Simulation summary

When interstitial Li in In2SnS (I-42d) is calculated with a hydrogen-like model (on r2SCAN+rVV10's band mass) (remark: a hydrogen-like estimate), the defect's donor level, below the conduction-band bottom is 0.00 eV and the defect's deepest level, from the nearer band edge is 0.00 eV.
We ran DFT (r2SCAN) on alpha-quartz germanium(IV) oxide (ISPIN = 1) and found that its energy of formation is -1.76 eV per atom. When GeO2 (hexagonal, P3121) is measured, the formation enthalpy is -551 kJ/mol (298 K).
We ran r2SCAN+rVV10 on trigonal Ga1 In1 S1 Se1 (P-3m1) and found that its density is 4.81 g/cm³, its energy above competing phases is 41 meV/atom and its cohesive energy is 3.54 eV/atom.
When Ca5Nb5O17 (Pnnm) is calculated with DFT (r2SCAN), the bulk modulus is 124 GPa.
We ran r2SCAN+rVV10 on tetragonal Ba4 In2 S5 Te2 (P4/mbm) and found that its energy of formation is -1.80 eV per atom.
We ran r2SCAN+rVV10 on the (001) facet of tetragonal La1 Ni1 Sb2 (P4/nmm) (ISPIN = 1) and found that its surface energy is 1.11 J/m².
We ran HSE06 (on a learned potential's structures, which DFT didn't relax again where its forces were small, with any size correction from that potential's own relaxations, and in HSE06's lattice) on orthorhombic O4 Sn1 Ti1 (Cmmm) (ion: H, by: interstitial, directions: 3) and found that its migration barrier for interstitial H in all three directions, by HSE06 is 1.62 eV.
When monoclinic Ag2 Au5 (C2/c) is calculated with DFT (r2SCAN), the energy of formation is -0.05 eV per atom.
When tetragonal Al8 Hf2 Ir1 (P4/mmm) is calculated with DFT (r2SCAN), the root-mean-square Fermi velocity is 6.70 10⁵ m/s, the plasma frequency along a is 5.56 eV, the plasma frequency along b is 5.56 eV and the plasma frequency along c is 3.17 eV.
When KV3O7 (Pmmn) is calculated with hybrid DFT (HSE06), the calculated band gap is 1.56 eV.
When triclinic Pd8 Se15 Tc1 (P1) is calculated with r2SCAN+rVV10, the density is 7.08 g/cm³, the energy above competing phases is 168 meV/atom and the cohesive energy is 3.65 eV/atom.
When monoclinic Gd1 Mo1 O6 Sr2 (P21/c) is calculated with DFT (r2SCAN), the shear modulus is 59 GPa and the Young's modulus is 155 GPa.